Simulation summary

Formula, Symmetry, System, Functional, Remark, Result
BaAu3Si, I4mm, "neutral Ba_i center, 25-atom simulation cell", MGGAC, -, DOS within ~0.4 eV of EF 0.349 states/eV per atom
H2CuFe2As2O10, P-1, "neutral V_O center (next to 1 As and 1 Fe), vs. pure elements, 34 atoms/cell", r2SCAN, not the ground state, formation enthalpy 2.49 eV
TiMoAl4, -, "(001) film, about 12 Å thick ({001} on the underlying tetragonal axes), with Ni for the outermost Ti", r2SCAN, -, calculated band gap 0.00 eV
In3GaAl2N4P2, C2, -, SevenNet-l3i5 (machine-learned potential), -, ΔEf -0.26 eV per atom
Ba2ScBiO6, R-3, -, SOGGA, -, ΔEf -2.51 eV per atom
CaY2ZrP4, P2/m, "neutral V_Y center (site 2 of 2), vs. pure elements, 32 atoms/cell", PBEsol, -, formation enthalpy 7.22 eV
Na2SrO2, P-3m1, "(11-20) surface, 9.4 Å film", HISS+SOC, -, CBM depth below vacuum 1.19 eV
TaNi2S3, P2_1/m, "ultrathin sheet, 1-layer slab", MS-PBEl, -, calculated band gap 0.00 eV
W3GeSi5, -, "slab cut parallel to the (110) plane, roughly 9 Å in thickness, outermost Ge sites occupied by Pt", WC, -, workfunction 4.67 eV
InGaNAs, R3m, "(11-20) surface, 7.4 Å film", r²SCAN+D3(BJ), -, ionization energy 5.01 eV
Cs2AuBi, Cmcm, "P_Bi center, 1 out of 8", LDA, doubtful: it includes the strain energy of another functional's geometry, energy of substitution -0.16 eV
WMo3S2Se6, Pm, "neutral V_Mo center (site 3 of 3), 24-atom simulation cell", r²SCAN+rVV10, "doubtful: the cell, or its vacuum, may be too small for this result", average outward movement of the atoms coordinating the defect site 0.043 angstrom; largest atomic shift in the host crystal 0.438 angstrom
UAu2Al2, Cmme, -, PBEsol+SOC, not the ground state, DOS within ~0.4 eV of EF 1.437 states/eV per atom; largest single-site spin moment (m_max) 1.739 μB; largest absolute orbital contribution to an atom's magnetic moment 3.000 μB
Ca2Ga4SnGe, Cmmm, -, PET-MAD-S 1.6 (machine-learned potential), -, average volume per atom 21.0 Å³/atom
TaW3Se8, Pmm2, -, rev-vdW-DF2, -, ΔEf -0.61 eV per atom
Ni2AgAl3, P4/mmm, "(110) surface, 10.2 Å film", HSE06, -, workfunction 4.72 eV